Formula	Symmetry	Case	Method	Remark	Formation energy [eV]
In5N2P2Sb	I-4m2	neutral In vacancy (next to 4 P), 30-atom cell, from the pure elements	GGA-PBEsol	-	2.47
MgRh3Zn2O8	R-3m, No. 166	neutral Mg-on-Rh antisite, 28-atom simulation cell, with respect to the elemental phases	optB88-vdW	doubtful: it includes the strain energy of another functional's geometry	-3.74
Ir3Ni	P-6m2, No. 187	neutral Ni-on-Ir antisite (next to 12 Ir), supercell size: 36 atoms, chemical potential limit: Ir-rich	vdW-DF2	doubtful: it includes the strain energy of another functional's geometry	-1.70
Mn4C	Pm-3m, No. 221	neutral Mn vacancy (14-fold site), supercell size: 40 atoms, chemical potential limit: C-rich	r²SCAN	doubtful: a reported test of magnetic order or of stability may not show what is said of it	1.88
La5Ir2Sb	Fmmm, No. 69	neutral La vacancy (3-fold site), 32-atom simulation cell, with respect to the elemental phases	rev-vdW-DF2	doubtful: it includes the strain energy of another functional's geometry	2.11
K2MgCoH6	P-3, No. 147	neutral H interstitial, 30-atom simulation cell, with respect to the elemental phases	LDA	doubtful: it includes the strain energy of another functional's geometry	-0.41
HfFeB4	Cmmm, No. 65	neutral B vacancy (site 3 of 3), 24-atom simulation cell, with respect to the elemental phases	rMS-RPBEl	doubtful: it includes the strain energy of another functional's geometry	2.11
Rh2PtCuAl8	C222, No. 21	neutral Al-on-Cu antisite, 48-atom simulation cell, with respect to the elemental phases	PET-MAD-S 1.6 (machine-learned potential)	-	0.43
ordered Sn0.125Ge0.25Si0.625	Pmm2, No. 25	neutral Si vacancy (next to 2 Ge and 2 Si), 32-atom simulation cell, with respect to the elemental phases	GGA-PBEsol	-	2.70
In2GaTe2Se	I4mm, No. 107	neutral Te vacancy (next to 1 Ga and 5 In), 30-atom simulation cell, with respect to the elemental phases	SCAN	doubtful: it includes the strain energy of another functional's geometry	0.99
HfZrTa2Se8	-	neutral Se vacancy (next to 2 Hf and 1 Ta) in a sheet, 36-atom simulation cell, with respect to the elemental phases	GGA-PBEsol	-	2.53
ordered W0.5Mo2.5Al	P-4m2, No. 115	neutral Mo-on-Al antisite, 32-atom simulation cell, with respect to the elemental phases	SevenNet-0 (machine-learned potential)	-	0.76
Sn6GeO8	P63mc, No. 186	neutral Ge interstitial, 30-atom simulation cell, with respect to the elemental phases	MACE-MPA-0 (machine-learned potential)	-	1.13
Sr2Rh4Sn3Sb	P-4m2	neutral Rh vacancy (site 1 of 3), 30-atom cell, from the pure elements	r2SCAN+SOC	doubtful: it includes the strain energy of another functional's geometry	0.99
Sc4AuSeS2	P2/m, No. 10	neutral N interstitial, 32-atom simulation cell, with respect to the elemental phases	r2SCAN+SOC	doubtful: it includes the strain energy of another functional's geometry	-0.20
KBPO4F	Cc, No. 9	neutral F vacancy, 48-atom simulation cell, with respect to the elemental phases	r²SCAN	-	6.55
Ti6CuGa2	P-62m, No. 189	neutral Ti vacancy (13-fold site), 27-atom simulation cell, with respect to the elemental phases	r2SCAN+D3(BJ)-ATM	-	3.03
NaCaLaF6	P3, No. 143	neutral F vacancy (next to 1 Ca, 8 F, 2 La and 1 Na), 27-atom simulation cell, with respect to the elemental phases	HSE	-	6.68
SrIr2Si2	I4/mmm, No. 139	neutral Ir-on-Si antisite, 45-atom simulation cell, with respect to the elemental phases	r2SCAN+SOC	doubtful: it includes the strain energy of another functional's geometry	2.41
Ta3As	P1, No. 1	neutral C interstitial, supercell size: 32 atoms, chemical potential limit: As-rich	r2SCAN+rVV10	doubtful: it includes the strain energy of another functional's geometry	0.59
VTe4	Cccm, No. 66	neutral Te vacancy, supercell size: 30 atoms, chemical potential limit: V-rich	SevenNet-0 (machine-learned potential)	-	-0.35
MgRh2Ga4	P42/mnm, No. 136	neutral Mg-on-Rh antisite, 28-atom simulation cell, with respect to the elemental phases	GGA-PBEsol	-	1.82
PtNi2B	Cmcm, No. 63	neutral O interstitial, 24-atom simulation cell, with respect to the elemental phases	r²SCAN	-	0.56
ZrAuGa2	P4/mmm	neutral Zr-on-Au antisite, 32-atom cell, from the pure elements	r2SCAN+SOC	-	0.46
YZnGa2	P4/mmm	neutral Zn vacancy, 32-atom cell, from the pure elements	HSE	doubtful: it includes the strain energy of another functional's geometry	1.13
Ba2Pd4ZnIn3	C222, No. 21	neutral Pd vacancy (site 2 of 3), 30-atom simulation cell, with respect to the elemental phases	BEEF-vdW	doubtful: it includes the strain energy of another functional's geometry	0.81
BaRhBiO6	P312, No. 149	neutral Rh interstitial, 27-atom simulation cell, with respect to the elemental phases	MACE-MPA-0 (machine-learned potential)	-	-2.58
Hg2ZnSeTe2	P3m1, No. 156	neutral Se-on-Hg antisite (next to 4 Te), 24-atom simulation cell, with respect to the elemental phases	SevenNet-l3i5 (machine-learned potential)	-	0.85
Sr3Cr2O8	R-3m	neutral Cr vacancy, 26-atom cell, from the pure elements	GGA-PBEsol	doubtful: the cell, or its vacuum, may be too small for this result	11.60
CsLaCdTe3	Cmcm	neutral Cd vacancy, 36-atom cell, from the pure elements	r2SCAN+rVV10	doubtful: it includes the strain energy of another functional's geometry	2.49
Ti5B2Se	I4/mcm, No. 140	neutral H interstitial, 32-atom simulation cell, with respect to the elemental phases	PET-OMat-S (machine-learned potential)	-	-1.01
Th7Te12	P-6, No. 174	neutral Te interstitial, supercell size: 38 atoms, chemical potential limit: Te-rich	r²SCAN	-	2.16